Simulation summary

## MgBe₅S₂Te₄ (P3m1)
r²SCAN results
formation energy: -0.6 eV/atom

## Zr₃SeS₅ (R3)
optB88-vdW results
formation energy: -1.8 eV/atom

## Mg2HgZn2Se5 (R3m)
vdW-DF3-opt2 results
remark: doubtful: it includes the strain energy of another functional's geometry
formation energy: -0.8 eV/atom

## BiRhBr₆ (C2)
r²SCAN+D3(BJ) results
formation energy: -0.9 eV/atom

## tetradymite (Bi₂Te₂S)
r²SCAN+rVV10 results
remark: doubtful: it includes the strain energy of another functional's geometry
formation energy: -0.4 eV/atom

## BaLaPd₂Sb₂ (P3̄m1)
PET-MAD-S 1.6 (machine-learned potential) results
formation energy: -1.2 eV/atom

## PdGeS₄ (C2/m)
r²SCAN+D3(BJ) results
formation energy: -0.4 eV/atom

## Sn5Pb3Si2 (Cm)
HSE06 results
remark: doubtful: it includes the strain energy of another functional's geometry
formation energy: 0.2 eV/atom

## SrAgSeCl (P4/nmm)
PBEsol results
formation energy: -1.4 eV/atom

## CsNa₂P (Pmmn)
HSE06 results
formation energy: -0.3 eV/atom

## ordered Zr₂Sn₀.₂₅Ge₀.₇₅ (I4mm)
r²SCAN results
formation energy: -0.7 eV/atom

## TaNbV₂C₃ (R3m)
PET-MAD-S 1.6 (machine-learned potential) results
formation energy: -0.6 eV/atom

## SrRhAl₄Si₂ (P4/mmm)
rev-vdW-DF2 results
formation energy: -0.5 eV/atom

## SnPtS₃Te (P3m1)
r²SCAN results
remark: doubtful: it includes the strain energy of another functional's geometry
formation energy: -0.4 eV/atom

## Ti₃Ir₂Ge₃ (P6̄2m)
PET-OMAD-S (machine-learned potential) results
formation energy: -0.7 eV/atom

## Sc₂HfLi (P4/mmm)
HSE06 results
formation energy: 0.1 eV/atom

## Ca₂AgInTe₄ (I4̄2m)
LDA results
formation energy: -0.7 eV/atom

## Pt₅AlSi (P4/mmm)
MS-PBEl results
formation energy: -0.8 eV/atom

## Ga₂Al₄P₃Sb₃ (P4̄m2)
r²SCAN+D4 results
formation energy: -0.4 eV/atom

## MgZnSe2 (R3m)
PBEsol results
formation energy: -0.9 eV/atom

## Zr₅ScC₃ (Cm)
r²SCAN results
formation energy: -0.7 eV/atom

## CdAg2VS4 (I-4)
WC results
remark: doubtful: it includes the strain energy of another functional's geometry
formation energy: -0.5 eV/atom

## YPt₅Al₂ (I4/mmm)
optB88-vdW results
formation energy: -1.1 eV/atom

## BaMg2Pb3S6 (C2/m)
MACE-MPA-0+D3(BJ) (machine-learned potential) results
formation energy: -1.1 eV/atom

## LuSbS₄ (C2/c)
r²SCAN results
formation energy: -1.0 eV/atom

## CsAgSe (P4/nmm)
PBEsol results
formation energy: -0.6 eV/atom

## NbIr₃Si₄ (R3)
HSE06 results
formation energy: -0.6 eV/atom

## CdHg5Te6 (P31m)
HSE06 results
formation energy: -0.3 eV/atom

## Sn₃CuO₄ (Amm2)
LAK results
remark: doubtful: it includes the strain energy of another functional's geometry
formation energy: -1.2 eV/atom

## Li3IrO4 (Cmmm)
r²SCAN results
remark: not the ground state
formation energy: -1.6 eV/atom

## HfTa₂NbC₄ (P4/mmm)
r²SCAN results
formation energy: -0.8 eV/atom

## Cd6S5Te (Cm)
vdW-DF2 results
remark: doubtful: it includes the strain energy of another functional's geometry
formation energy: -0.6 eV/atom